[DFT-r2SCAN] tetragonal Ga2NP (#115): lowest zone-centre optic mode frequency (negative when imaginary) = 128.1 1/cm